Calculated properties

Formula, System, Theory, Remark, Result
second transition state in the aqueous cleavage of the Si-O bond of Si(OH)2F-OH by F⁻, "3 further explicit waters, etchant at 1 mol/L, associative path; at this point: Si-O breaks and H transfer", ωB97M-V/SMD//B3LYP-D4, -, Si–O(leaving group) Wiberg bond index 0.23; intrinsic atomic orbital (IAO) charge on the Si center 1.99 e; IAO partial charge of the leaving oxygen atom -0.77 e
reaction AlCl* + H* → Al* + HCl* on Al/Ir-terminated IrAl(110), -, rev-vdW-DF2, this method missed its lab check; the top lies below the separated reactants or products, Ea relative to separately adsorbed reactants 2.38 eV
a-SiO2 with Si-CH3 species at an areal density of 4.1 nm⁻², "etch step (*O)3Si(CH3) + HF(g) + HF(g) → (*O)2SiF(CH3) + *OH + HF(g) (HF breaking the Si-O back bond, with a second HF as the proton's relay), at the Si that starts bonded to O at 1.61, O at 1.64, O at 1.66 and C at 1.84 Å, whose 1.66 Å bond breaks, 1.45 nm² cell", HSE06-D3(BJ)//r2SCAN+rVV10, not checked against measurements; may include the release of crowding strain; one patch of a glass that a learned potential made; one site of one small amorphous model, energy of the separated products relative to the separated reactants -1.58 eV; reaction energy from separated reactants to adsorbed products -1.92 eV
the gas-phase dissociative electron attachment e⁻ + CuCl(NH3) → CuCl⁻ + NH3, -, ωB97M-V//ωB97X-D3(BJ), not checked against measurements, 0 K thermochemical limit for the reaction 0.45 eV